Ge₁₂Si₅ (Fd-3m), (111) surface, slab: large by the study of adsorption in HSE06+D4 (starting from r2SCAN's structures) → HSE06+D4 adsorption energy of hydrogen -0.29 eV
SrMg₂N₂ (P-3m1), (01-11) surface by the study of adsorption in HSE06+D4 (starting from r2SCAN's structures) (remark: at this coverage) → HSE06+D4 adsorption energy of hydrogen -0.28 eV